First-principles data

compound & space group & case & method & remark & result \\
\hline
C$_{2}$PSV$_{4}$ & P-6m2, #187 & - & GGA-PBEsol & without LO-TO splitting & highest phonon wavenumber at q = 0 (without LO–TO splitting) 674 cm^-1 \\
GeRu$_{2}$Sn (110) surface & P4/mmm, #123 & 4.4 Å film & MACE-MPA-0 (machine-learned potential) & - & surface energy 1.10 J/m² \\